DFT results

Formula	Symmetry	System	Theory	Remark	Formation energy [eV]
molybdenum disilicide (MoSi2)	I4/mmm	neutral Mo vacancy (VMo), Mo chemical potential set to that of the pure element	r2SCAN+rVV10 on rescaled r2SCAN geometries	not checked against measurements; vacancy energies converge slowly with the cell's size in this crystal	4.09
Ta4N3	I4/mmm	neutral N vacancy, the lowest of the inequivalent N sites, removed N referred to the pure element	RPBE on rescaled r2SCAN geometries	not checked against measurements	1.22
cobalt disilicide (CoSi2)	Fm-3m	neutral Co vacancy (VCo), Co chemical potential set to that of the pure element	r²SCAN	not checked against measurements	2.10
Ta4N5	I4/m	neutral N vacancy (VN), lowest-energy N site, referenced to elemental N	r²SCAN	not checked against measurements	2.77